First-principles data

According to optB88-vdW//r2SCAN+rVV10, the reaction OH* + Hthd → thd* + H2O (Hthd = 2,2,6,6-tetramethyl-3,5-heptanedione (enol)) on amorphous SiO2 film surface with an areal OH density of 4.1/nm² (1.45 nm² cell) (remark: r2SCAN+rVV10 missed its lab check on barriers; one patch of a glass that a learned potential made; the slab has a lower form) has an activation energy from the adsorbed state of 1.22 eV and a transition-state energy referenced to the reactants at infinite separation of -0.31 eV.
According to HSE06//r2SCAN+rVV10, the reaction OH(surface) + HBr(g) → Br(surface) + H2O(g) on m-HfO2(-111) with 2.3 terminal and 2.3 bridging OH nm⁻², after Br substitution of 0.8 OH nm⁻² (1.31 nm² cell) (remark: not checked against measurements) has an average ΔE of reaction over the coverage range from zero to the present coverage of -0.51 eV.
According to DFT (r2SCAN), a free-standing 0.42 nm diameter [111] nanowire of cubic Mo3Si in Pm-3n, No. 223 (8 atoms per repeat, as Mo6Si2, 300 K, current along the wire) (remark: not checked against measurements; partly reconstructed from the ideal cut; gapped, so only thermal carriers conduct and the value is very unsure) has a Sharvin conductance of 0.000 G₀, a ballistic conductance per unit area of 0.000 ×10¹⁵ S/m², a ballistic conductance per unit area relative to bulk of 0.000 and a conductivity ratio σ/σ_bulk assuming equal, constant relaxation times of 0.000.
At the transition-state theory on optB88-vdW//r2SCAN+rVV10 level, the reaction [C4H9O3P]H* + Ru(EtCp)2 → [C4H9O3P]Ru(EtCp)* + EtCpH (Ru(EtCp)2 = bis(ethylcyclopentadienyl)ruthenium) at a full inhibitor layer of butylphosphonic acid (bound by BuPO3H2 + OH* → PC4H10O3* + H2O; 5.6 per nm²) on Cu2O(100) slab with 5.6 bridge-bonded OH per nm² (native Cu oxide model) (1.43 nm² cell, gas at 10 Pa) (remark: not checked against measurements; a surface atom is drawn up, over an unknown barrier; from a constrained structure, not a true saddle; with estimated vibrations) shows a log10 of the reaction probability per surface collision at 250 °C of -78.0.
At the r2SCAN+rVV10 level, HfCl4 adsorbed on Si(100)-(2×1):OH,H (one pair per dimer, OH confined to one side of the dimer row) (1.18 nm² cell) shows a change in surface dipole moment per simulation cell upon adsorption (positive when its positive end faces outward) of -0.81 e Å, a zero-point vibrational energy correction to E_ads of 0.05 eV and an adsorption entropy from harmonic vibrational frequencies at 250 °C and 1 bar of -185 J/(mol K).
At the DFT (r2SCAN) level, tetragonal (P42/nmc) ZrO2 with Ba on 6.25% of the cation sites and compensating vacancies on 3.12% of the O sites (clamped to the polar phase's (111) plane at +2% biaxial strain, in its own lowest orientation, one quasi-random Zr30Ba2O62 cell) (remark: not checked against measurements; the tetragonal cell is distorted, and is tetragonal only on average) shows an average ion-clamped dielectric constant ε_∞ of 4.96.
At the a collision-limit estimate on r2SCAN-D4//PBE0-D3(BJ) level, the gas-phase reaction InBr3(NHMe2) → InBr3 + HNMe2 (remark: not checked against measurements) shows a common logarithm of an upper bound on the high-pressure-limit rate constant in s⁻¹ at 200 °C of 3.6, a common logarithm of an upper bound on the high-pressure-limit rate constant in s⁻¹ at 300 °C of 6.2 and a common logarithm of an upper bound on the high-pressure-limit rate constant in s⁻¹ at 400 °C of 8.0.
According to HISS, nitrogen vacancy near the Si4O5N2/Si(001) interface (2.1 Å into the amorphous Si4O5N2 from interface 1, at a site bonded to 3 Si) (remark: one site in one model; the defect moves or rebonds away from this site; not converged with the cell's size; the same calculation in HSE06 missed its lab check) has a thermodynamic charge-state transition energy (+1/0) from the top of the silicon valence band of 0.88 eV.
According to HSE06 on r2SCAN geometries, an In atom (bonded to 6 O; 3.23 Å from the defect) at an O vacancy (charge 0; the missing O was bonded to 1 In and 2 Ga; nearest metals Ga at 1.6 Å, In at 1.6 Å, Ga at 2.7 Å, Ga at 3.0 Å and In at 3.2 Å) in amorphous In-Ga oxide (In:Ga = 1:1) (remark: such values missed their lab check, which had only other elements; a learned potential made the glass; the sign means little, as η is near 1) has a ¹¹⁵In nuclear quadrupole coupling constant (C_Q) of 195 MHz.
At the ωB97X-D3(BJ) level, gaseous V(NH2)4 (name: tetraamidovanadium) shows a ZPVE of 2.756 eV.
According to CCSD(T)//ωB97X-D3(BJ), the gas-phase dissociative ionization e⁻ + ScEtCl2 → ScEtCl + Cl⁺ + 2 e⁻ (remark: not checked against measurements) has a thermochemical threshold E_th(0 K) of 18.41 eV.
At the harmonic transition-state theory on optB88-vdW//rev-vdW-DF2 level, the reaction NiCl* → Ni* + Cl* on Al/Ni-terminated NiAl(110) precovered with 7.5 AlCl per nm² (0.94 nm² cell) (remark: the same calculation in rev-vdW-DF2 missed its lab check on clean surfaces' barriers; the layer rearranges into a higher form than its reference, and a lower one may exist; an adsorbed state may be short-lived; the barrier may be far too high, as the top wasn't joined to the reactant; no saddle, as the path falls straight to the products) shows a log10 of the reverse rate constant in s⁻¹ at 300 °C, per site at unit coverages of 1.3.
At the r2SCAN + T-matrix and Boltzmann transport level, beryllium replacing indium in rhombohedral GaInZnO4 in R3m, No. 160 (ordered model, charge -1, Be relaxed off the site, no free-carrier scattering, averaged over directions) (remark: this method missed its lab check on dopants that give free carriers; the defect's scattering is probably a little low; the real, disordered material conducts heat much less well) shows a defect density threshold for 10% suppression of κ_ph at T = 300 K of 4.8e+19 per cm³ and a defect density threshold for 50% suppression of κ_ph at T = 300 K of 8.8e+20 per cm³.
At the DFT (r2SCAN) level, an O vacancy with added 2 H near the interface of orthorhombic Hf0.5Zr0.5O2(100) on amorphous SiO2 (0.7 Å into the orthorhombic Hf0.5Zr0.5O2 from interface 1) (remark: one site in one model; the passivant doesn't stay bonded at the defect; its depth differs with its charge; the same calculation in HSE06 missed its lab check) shows an ε(+4/+2) above the valence band of orthorhombic-phase Hf0.5Zr0.5O2 of 1.85 eV.
According to r2SCAN+rVV10, the reaction N-H* + MoO2Cl2 → N-MoO2Cl* + HCl at a full inhibitor layer of benzoic acid (bound by PhCOOH + NH2* → C7H5O2* + NH3; 4.3 per nm²) on amorphous Si3N4 with 4.3 NH2 and 4.3 NH per 100 Å² of surface (1.16 nm² cell) (remark: an unconfirmed saddle; one patch of a glass that a learned potential made; the slab has a lower form) has a Bader charge of the reacting N atom at the transition state of -1.97 e, a Bader charge of the reacting H atom at the transition state of 0.41 e, a Bader charge of the reacting Mo atom at the transition state of 2.49 e and a Bader charge of the reacting Cl atom at the transition state of -0.46 e.
According to r2SCAN+rVV10, the reaction SiMe2(nOct)(NMe2) → SiMe2(nOct)* + NMe2* (SiMe2(nOct)(NMe2) = (dimethylamino)dimethyl(octyl)silane) on amorphous Al2O3 film surface with an areal OH density of 7.2/nm² (2.22 nm² cell) (remark: this method missed its lab check on barriers; a lower path may exist; crowded by its periodic images; one patch of a glass that a learned potential made; the slab has a lower form) has an activation energy from the adsorbed state of 2.24 eV.
According to RPBE//rev-vdW-DF2, the reaction Rh(acac)(CO)2(g) + 3 O2(g) → Rh(s) + 3 CO2(g) + 4 CO(g) + 7/2 H2(g) (acac: acetylacetonate) (remark: this method missed its lab check, putting depositions too far uphill) has a ΔE_elec of reaction of -7.64 eV, a Gibbs free energy of reaction at 200 °C and 1 bar partial pressure of each gas of -12.58 eV, a Gibbs free energy of reaction at 300 °C and 1 bar partial pressure of each gas of -13.43 eV and a Gibbs free energy of reaction at 400 °C and 1 bar partial pressure of each gas of -14.29 eV.
At the a collision-limit estimate on ωB97M-V//PBE0-D3(BJ) level, the gas-phase reaction InBr3(NH3) → InBr3 + NH3 (remark: not checked against measurements) shows a common logarithm of an upper bound on the high-pressure-limit rate constant in s⁻¹ at 200 °C of 4.6, a common logarithm of an upper bound on the high-pressure-limit rate constant in s⁻¹ at 300 °C of 6.8 and a common logarithm of an upper bound on the high-pressure-limit rate constant in s⁻¹ at 400 °C of 8.3.
At the r2SCAN+rVV10//rev-vdW-DF2 level, the reaction MoBr4(g) + CH3OH(g) → Mo(s) + CO(g) + 4 HBr(g) (remark: this method missed its lab check, putting depositions too far uphill) shows a ΔE_elec of reaction of 3.02 eV, a Gibbs free energy of reaction at 200 °C and 1 bar partial pressure of each gas of 0.75 eV, a Gibbs free energy of reaction at 300 °C and 1 bar partial pressure of each gas of 0.37 eV and a Gibbs free energy of reaction at 400 °C and 1 bar partial pressure of each gas of 0.00 eV.
At the HSE06 on r2SCAN geometries level, an In atom (neighbours O at 2.10, 2.11, 2.12, 2.16 and 2.22 Å; nearest metal Ga at 3.08 Å; 2.45 Å from the defect) at an O vacancy (charge +1; the missing O was bonded to 2 In, 1 Ga and 1 Zn; nearest metals Ga at 1.8 Å, In at 2.3 Å, In at 2.4 Å, Zn at 2.5 Å and Ga at 3.2 Å) in amorphous 2:1:3 indium-gallium-zinc oxide (remark: a learned potential made the glass; it may ionize in a larger cell; this form is never the stable one in HSE06) shows a s-like net spin within the atom's PAW radius of 0.011 electrons, a l = 1 projected spin population in the atom's PAW augmentation sphere of 0.007 electrons and a net spin of d character in the atom's projector augmented-wave sphere of 0.004 electrons.
According to hybrid DFT (HSE06), N_O-H complex near the a-HfO2/a-InGaZn4O7 interface (6.7 Å into the amorphous InGaZn4O7 from interface 1) (remark: one site in one model; includes a wider rearrangement of the stack; the passivant doesn't stay bonded at the defect; its depth differs with its charge; not checked against measurements) has an E_bind (> 0 if bound) relative to interstitial H 5.8 Å into amorphous InGaZn4O7, E_F at VBM (a-InGaZn4O7) of 0.46 eV and an E_B, positive when bound, relative to interstitial H 5.8 Å deep in amorphous InGaZn4O7, E_F at the centre of the amorphous InGaZn4O7 gap of 0.49 eV.
According to B3LYP-D4/C-PCM, the second transition state in the aqueous cleavage of the Si-N bond of Si(NHSiH3)2F-NHSiH3 (a cluster model of silicon nitride) by H3PO4 with H3O⁺ (3 further explicit waters, etchant at 1 mol/L, its parts already together, associative path; at this point: Si-N breaks) has a r(Si–N_leaving) of 3.315 angstrom and a magnitude of the imaginary vibrational frequency of 47 cm-1.
At the r2SCAN+rVV10 level, polar orthorhombic (Pca21) HfO2 with Sc on 18.8% of the cation sites and compensating vacancies on 4.69% of the O sites (stress-free, one quasi-random Hf26Sc6O61 cell) (remark: the polar phase is strongly distorted; a more distorted form of the stress-free polar phase is lower) shows an ECN of Sc of 6.2, an average bond length of Sc of 2.136 angstrom, an ECN of Hf of 6.5, an average bond length of Hf of 2.122 angstrom, an ECN of O of 3.4 and an average bond length of O of 2.126 angstrom.
According to DFT (r2SCAN), P substituting for Al at the coincidence interface of Al-terminated θ-CuAl2(001) with TiN(001) (substituting for Al 1.8 Å from the interface plane, one solute atom per 0.72 nm², matched at 1:4 surface cells, rotated by 0°, TiN strained by 0.3% and 0.3%) (remark: not checked against measurements; an idealized interface, with no sites tried inside the TiN; the solute relaxes over 1 Å off that site) has a ΔE_seg from a substitutional site in bulk CuAl2 (negative = attractive) of -0.37 eV.